Simulation summary

[PET-OMat-S (machine-learned potential)] NbMoS4 (space group P-6m2), W substituting for Nb, under +3% of biaxial strain in the (0001) plane, 1 in 4 (remark: doubtful: it includes the strain energy of another functional's geometry): substitution energy = 0.57 eV
[DFT (PBEsol)] Sc2SeTe2, nanosheet: unit-cell parameter a = 3.997 Å, thickness t measured between outermost atomic centres = 6.643 Å
[DFT (PBEsol)] Ru (elemental ruthenium), (10-10) thin film, ~12 Å thick, outermost Ru replaced by Fe: vacuum work function = 4.88 eV
[DFT (PBEsol)] anatase titanium(IV) oxide, neutral Ti vacancy defect, 30-atom supercell: total spin magnetic moment of the cell = 4 μB, maximum local spin moment = 0.457 μB
[HSE03] Ge5S7Se3, nanosheet (remark: doubtful): ionization energy = 6.16 eV
[DFT-LDA] rhombohedral Sr3CdIrO6 (space group R-3c), Fe atom occupying an Ir lattice site, 1-in-4 replacement (remark: doubtful): DOS within ~0.4 eV of EF = 0.377 states/eV per atom, DOS spin polarization near EF = -42.54 %, total spin magnetic moment of the cell = 4.692 μB
[DFT (PBEsol)] hexagonal MgCo2 (space group P6_3/mmc), (10-10)-oriented surface, 4.1 Å thick: surface energy γ = 1.85 J m-2
[DFT (PBEsol)] AlGa2BNP3 (space group Pm): highest Gamma-point phonon wavenumber of the calculated cell = 728.3 cm^-1, energy relative to the composition-weighted average of Ga3BNP3 and Al3BNP3 in their Amm2 forms = 12.45 meV atom⁻¹
[PET-OMat-S (machine-learned potential)] trigonal In2GaAs2Sb (space group P3m1), neutral As vacancy defect (next to 1 Ga and 3 In), 24-atom simulation cell, with respect to the elemental phases: formation energy = 2.17 eV
[PW91] YSb (space group Immm): DOS within ~0.4 eV of EF = 0.163 states/eV per atom
[PET-OMAD-S (machine-learned potential)] Al3S4 (space group I41/amd), Ga substituting for Al (6-fold site), 1 in 12: substitution energy = 0.63 eV
[hybrid DFT (HSE06)] trigonal Mo2STe3 (space group P3m1): calculated largest energy gap near the Fermi level = 0.697 eV, calculated HOMO-LUMO gap = 0.697 eV
[rSCAN] WMoSi4 (space group Cmme), (110) surface, 7.9 Å film (remark: doubtful: it includes the strain energy of another functional's geometry): surface energy γ = 2.50 J m-2
[DFT (PBEsol)] 6H-carborundum (space group P6_3mc), neutral C on the Si site (site 3 of 3), 48-atom supercell: mean outward relaxation of the nearest neighbours around the defect = -0.194 Å, largest displacement magnitude among host-lattice atoms = 0.221 Å
[DFT (PBEsol)] BaSrF2I2 (space group P21/m) (remark: without LO-TO splitting): highest optical phonon frequency at Γ = 347 cm^-1
[DFT (PBEsol)] tetragonal MnCo6Pt (space group P4/mmm), Zn atom occupying a Co lattice site (next to 8 Co and 4 Mn), 4.17% Zn doping: unit-cell parameter a = 3.553 Å, unit-cell parameter c = 7.079 Å, mean distance between the dopant and its 12 nearest neighbours = 2.531 Å, lattice volume change on a per-atom basis = 2.188 %